Simulation summary

[DFT (r2SCAN)] In₁₁PtLa₃ [P4/mmm]: shear modulus = 33.2 GPa, Young's modulus = 84.4 GPa, Poisson ratio = 0.27, density = 8.01 g/cm³, hydrostatic bulk modulus = 61.8 GPa, universal anisotropy index = 0.01
[r2SCAN+U+rVV10] Cr₂MnO₈ [P-3]: shear modulus = 28.3 GPa, Young's modulus = 65.0 GPa, Poisson ratio = 0.15, density = 3.36 g/cm³, hydrostatic bulk modulus = 30.3 GPa, universal anisotropy index = 1.8
[DFT (r2SCAN)] ZrAgAu [P21/m]: shear modulus = 33.2 GPa, Young's modulus = 92.1 GPa, Poisson ratio = 0.39, density = 11.7 g/cm³, hydrostatic bulk modulus = 135 GPa, universal anisotropy index = 11
[r2SCAN+rVV10] SrAl2Sb2 [R-3m]: shear modulus = 30.5 GPa, Young's modulus = 75.9 GPa, Poisson ratio = 0.24, density = 4.29 g/cm³, hydrostatic bulk modulus = 48.8 GPa, universal anisotropy index = 0.89
[DFT (r2SCAN)] PtPd₃La₃ [Imm2]: shear modulus = 18.5 GPa, Young's modulus = 51.5 GPa, Poisson ratio = 0.39, density = 9.04 g/cm³, hydrostatic bulk modulus = 79.7 GPa, universal anisotropy index = 0.41
[DFT (r2SCAN)] Ni₂TlSe₂ [I4/mmm]: shear modulus = 20.5 GPa, Young's modulus = 53.7 GPa, Poisson ratio = 0.31, density = 7.88 g/cm³, hydrostatic bulk modulus = 46.8 GPa, universal anisotropy index = 0.79
[DFT (r2SCAN)] SnFe₆Sc₁₂ [Im-3]: shear modulus = 35.2 GPa, Young's modulus = 90.5 GPa, Poisson ratio = 0.29, density = 4.38 g/cm³, hydrostatic bulk modulus = 70.4 GPa, universal anisotropy index = 0.06
[DFT (r2SCAN)] TaCo2Zn [Fm-3m]: shear modulus = 107 GPa, Young's modulus = 272 GPa, Poisson ratio = 0.27, density = 11.8 g/cm³, hydrostatic bulk modulus = 194 GPa, universal anisotropy index = 0.57
[DFT (r2SCAN)] Y2Sc3Si4 [P21/c]: shear modulus = 61.9 GPa, Young's modulus = 152 GPa, Poisson ratio = 0.23, density = 3.84 g/cm³, hydrostatic bulk modulus = 93.3 GPa, universal anisotropy index = 0.10
[r2SCAN+rVV10] Bi₃YSe₆ [P2₁/m]: shear modulus = 15.5 GPa, Young's modulus = 41.3 GPa, Poisson ratio = 0.33, density = 6.98 g/cm³, hydrostatic bulk modulus = 39.4 GPa, universal anisotropy index = 1.3
[DFT (r2SCAN)] ScMg2ZrAg2Au2 [P-4m2]: shear modulus = 34.2 GPa, Young's modulus = 92.4 GPa, Poisson ratio = 0.35, density = 8.84 g/cm³, hydrostatic bulk modulus = 102 GPa, universal anisotropy index = 1.3
[DFT (r2SCAN)] Y₈SiP₃Se₄ [R-3m]: shear modulus = 55.3 GPa, Young's modulus = 135 GPa, Poisson ratio = 0.23, density = 5.01 g/cm³, hydrostatic bulk modulus = 82.2 GPa, universal anisotropy index = 0.58